Task: estimate the ωB97X-D3(BJ) result for the transition state of the gas-phase ligand exchange Co(acac)2 + BH3 → CoH(acac) + BH2OC(CH3)(CHC(CH3)(O)) (quartet path, step 2 of 2; acac: acetylacetonate).
Answer: length of the Co–O bond that is cleaved in the reaction 2.90 Å, MBO of the Co–O bond that breaks in the reaction 0.00, length of the B–H bond that is cleaved in the reaction 1.33 Å, MBO of the B–H bond that breaks in the reaction 0.58, Co–H separation for the bond created by the reaction 1.73 Å and Mayer bond order of the Co–H bond formed in the reaction 0.39

Q: What does ωB97X-D3(BJ) give for gaseous CoOBr2⁻ (quintet, anion of: dibromooxocobalt)?
A: The distance between Co and O is 1.641 Å, the distance from central Co to ligand Br is 2.373 Å, the Br–Co–Br angle is 117 degrees and the bromine–cobalt–oxygen angle is 121 degrees.